Simulation summary

Ga2InBP4 [P3m1], P3m1 atomic arrangement with 10% mixed pairs
functional: rSCAN
remark: doubtful: it includes the strain energy of another functional's geometry
energy relative to the P3m1 ordering with 20% unlike pairs: -1.192 meV atom⁻¹

Ga3AlAs4 (gallium aluminum arsenide) [P3m1]
functional: PBE0@PBE
calculated band gap: 1.8 eV
expt.: Ga0.75Al0.25As (alloy, F-43m): band gap = 1.81 eV (film, 300 K, direct, reflectivity)

InGaBi2 intermetallic [P4/mmm]
functional: PW91
formation energy per atom: 0.1 eV/atom

Ti2Cl3Br3, sheet
functional: DFT (r2SCAN)
remark: doubtful
ionization energy: 5.5 eV